## LaBi10AuTa4O28 in P1
r2SCAN results
net magnetic moment μ: 0.00 μB per atom

## Ti2O3(HF)(OH)F·2H2O in P-1
r2SCAN+rVV10 results
formation energy from the elements: -2.11 eV atom⁻¹